When cubic AlC2GaMn6 in Fm-3m (+1.6% uniaxial strain along [111]) is calculated with CHGNet 0.3.0 (machine-learned potential), the V/N is 11.0 Å3/atom.
When monoclinic CrOPdSe in Cm is calculated with PET-OMat-S (machine-learned potential) (remark: doubtful: it relaxed to a cell whose proportions differ from the given one's by over 8%), the G_H is 53.06 GPa, the polycrystalline Young's modulus (Hill) is 134.7 GPa, the ν_VRH is 0.269, the longitudinal sound velocity v_l (polycrystalline) is 5.054 km s⁻¹, the transverse elastic wave velocity in the polycrystal is 2.840 km s⁻¹ and the θ_D^el is 373.4 K.